## o-HfO2 (Pca21), Si_Hf–Sc_Hf center, C1 geometry, q = -1
HSE06 at r2SCAN's lattice results
remark: the structure may be metastable in r2SCAN
mean Si–O distance (defect Si to 3 O neighbours): 1.678 Å